First-principles data

Within HSE06, Pb on Zr's site in monoclinic ZrO2 (P21/c) (charge +1, spin 1/2, about C1 symmetry, nucleus: Zr with 7 O at 2.06 to 2.28 Å, 2.13 Å from the atom with the most spin) (remark: the isotropic part lacks core polarization) is found to have an anisotropic component (A∥ − A_iso)/2 of the ⁹¹Zr hyperfine tensor of 0.43 MHz.